1. wurtzite gallium mononitride, Na_Ga center, charge 0, spin 1, about Cs symmetry, nucleus: Ga with 4 N at 1.87 to 1.98 Å, 3.96 Å from the atom with the most spin: DD-PBE0 on HSE06 geometries (remark: the isotropic part lacks core polarization) ⁶⁹Ga isotropic hyperfine coupling -8.63 MHz, axial hyperfine coupling constant b of ⁶⁹Ga (with A∥ = a + 2b) 0.12 MHz